compound, space group, method, Ru 4d projected DOS at the Fermi level (states/eV per Ru atom), Rh 4d projected DOS at the Fermi level (states/eV per Rh atom), Pt 5d projected DOS at the Fermi level (states/eV per Pt atom)
Ru3Rh3Pt, P63/m, r²SCAN, 1.29, 1.19, 0.78